Simulation summary

| crystal | space group | case | theory | remark | substitution energy [eV] |
|---|---|---|---|---|---|
| HfZrSe3S3 | Pm | substitutional P on the S site (P_S) (site 3 of 3), site fraction 1/12 | PBE+D3(BJ) | doubtful | 2.44 |
| Pb6SeTe5 | P-1 | substitutional As on the Te site (As_Te) (site 2 of 3), site fraction 1/10 | PET-OMat-S (machine-learned potential) | - | 1.05 |
| Si4GeSn3 | P2 | substitutional Sb on the Sn site (Sb_Sn) (next to 2 Si and 2 Sn), site fraction 1/12 | LDA | doubtful: it includes the strain energy of another functional's geometry | 0.38 |
| epsilon-GaTe | - | substitutional P on the Te site (P_Te) (site 1 of 2), site fraction 1/16 | PBEsol+D3 | doubtful: it includes the strain energy of another functional's geometry | 0.58 |
| Cs4Cl3Br | Pmmm | I substituting for Br, 1 in 4 | MACE-MPA-0+D3(BJ) (machine-learned potential) | - | 0.58 |
| NbWAlC | P63mc | substitutional Pb on the Al site (Pb_Al), site fraction 1/8 | MACE-MPA-0 (machine-learned potential) | - | 1.53 |
| GaAl3O6 | R-3 | substitutional Pb on the Ga site (Pb_Ga), site fraction 1/4 | MACE-MPA-0 (machine-learned potential) | - | 4.48 |
| trigonal Se | P3221 | Cl on a lattice site (Cl_Se), site fraction 1/27 | r2SCAN | doubtful: it includes the strain energy of another functional's geometry | 0.62 |
| In2GaAlAs2P2 | P1 | Pb substituting for In (site 1 of 4), 1 in 8 | PBEsol | - | 1.42 |
| ZrTa5C6 | P-3m1 | N substituting for C (site 1 of 3), 1 in 24 | r2SCAN | - | -0.74 |
| TiTaC | Imma | substitutional Nb on the Ti site (Nb_Ti), site fraction 1/8 | PBEsol | - | 0.35 |
| Ge2Si3 | C2/m | substitutional Bi on the Ge site (Bi_Ge) (next to 3 Ge and 1 Si), site fraction 1/12 | PBE | - | 1.53 |
| ScBi2AlO6 | R-3 | substitutional Pb on the Bi site (Pb_Bi), site fraction 1/8 | SevenNet-l3i5 (machine-learned potential) | - | 0.56 |
| TaNbC | P3m1 | P substituting for C, 1 in 9 | SevenNet-l3i5 (machine-learned potential) | - | 1.03 |
| rock salt TiC | Fm-3m | substitutional N on the C site (N_C), site fraction 1/16 | SevenNet-l3i5 (machine-learned potential) | - | -2.08 |
| W2B | I4/mcm | substitutional Mo on the W site (Mo_W), -2% (001) epitaxial strain, dopant fraction 1/16 | PET-OMat-S (machine-learned potential) | - | -0.17 |